Computed values

At the PBE level, a substitutional Sc atom in Li in P-3m1, no. 164 (1 in 72) (remark: doubtful: it includes the strain energy of another functional's geometry) shows a substitution energy of 0.97 eV.
At the PET-OMAD-S (machine-learned potential) level, N at the C position (site 4 of 5) in SnSi4C5 in R3m, no. 160 (1 in 15) shows a substitution energy of -1.04 eV.